DFT results

When GaRhSe₃ in Pnma is calculated with DFT (r2SCAN), the calculated electronic band gap is 1.4 eV.
When Ti₁₆Ge₈O₄₇Se in P1 (no spin) is calculated with hybrid DFT (HSE06), the calculated electronic band gap is 3.8 eV.
We ran hybrid DFT (HSE06) on LiLa2CoO6 in R-3 and found that its calculated electronic band gap is 1.8 eV.
We ran hybrid DFT (HSE06) on Rh₂Hg₅As₄ in P4/mnc and found that its calculated electronic band gap is 0.0 eV.
We ran hybrid DFT (HSE06) on Ba₄Zn₄Ge₁₉ in R3c and found that its calculated electronic band gap is 0.6 eV.
We ran DFT (r2SCAN) on Na₂Dy₂Cu₄Sc₂S₉ in C2/m (remark: 4f levels left out) and found that its calculated electronic band gap is 0.7 eV.
When Ag₁₅Hg(AsO₄)(SO₄)₃Te₄ in R3 is calculated with DD-r2SCANH with spin-orbit coupling, the calculated electronic band gap is 1.3 eV.
We ran hybrid DFT (HSE06) on LiReO₄ in I4₁cd and found that its calculated electronic band gap is 5.7 eV.